We ran DFT (LDA) on BaYPdNiO5 (P4mm, tetragonal) (at a pressure of 5 GPa) and found that its average DOS within approximately ±0.2 eV of the Fermi level is 0.274 states/eV per atom.